Computed values

GeAs2Te4 (R-3m), S substituting for Ge, 1 in 4 by MACE-MPA-0 (machine-learned potential) (remark: doubtful: it includes the strain energy of another functional's geometry) => substitution energy 1.3 eV
Al9PtMoW (P312), zinc atom occupying an aluminum lattice site (ZnAl) (site 4 of 4), 1 in 27 by DFT-HSE06 (remark: doubtful: it includes the strain energy of another functional's geometry) => substitution energy 0.1 eV
IrMo3 (Pm-3n), gold atom occupying a molybdenum lattice site (AuMo), 1 in 24 by MS-PBEl (remark: doubtful: it includes the strain energy of another functional's geometry) => substitution energy 0.8 eV
Y6Sb5Se (C2/m), As substituting for Sb (site 2 of 3), 1 in 15 by DFT-r2SCAN => substitution energy -0.7 eV
Zn3Cd2MgTe6 (Pm), gallium atom occupying a zinc lattice site (GaZn) (site 3 of 3), 1 in 12 by DFT-HSE06 => substitution energy 1.2 eV
Al4Ga2N3P3 (Cm), silicon atom occupying a gallium lattice site (SiGa) (4-fold site), 1 in 4 by DFT (LDA) (remark: doubtful: it includes the strain energy of another functional's geometry) => substitution energy 0.4 eV
ullmannite-type IrSbSe (P213), ruthenium atom occupying an iridium lattice site (RuIr), 1 in 8 by DFT-HSE06 => substitution energy 1.3 eV
MgSr2PoO6 (C2/m), tellurium atom occupying a polonium lattice site (TePo), 1 in 4 by PET-MAD-S 1.6 (machine-learned potential) => substitution energy -2.2 eV
ilmenite-type ZnSnO3 (R-3), Co substituting for Zn, 1 in 8 by DFT-HSE06 (remark: doubtful: it includes the strain energy of another functional's geometry) => substitution energy -0.1 eV
NiCo2Fe5 (R3m), manganese atom occupying an iron lattice site (MnFe) (site 2 of 5), 1 in 20 by r²SCAN+rVV10 (remark: doubtful: it includes the strain energy of another functional's geometry) => substitution energy -0.1 eV
SnHf3O8 (P2), tantalum atom occupying a hafnium lattice site (TaHf) (site 1 of 3), 1 in 6 by DFT-r2SCAN (remark: doubtful) => substitution energy 3.2 eV
AgCNS (Pnnm), Se substituting for N, 1 in 8 by r²SCAN+D3(BJ) (remark: doubtful: it includes the strain energy of another functional's geometry) => substitution energy 2.0 eV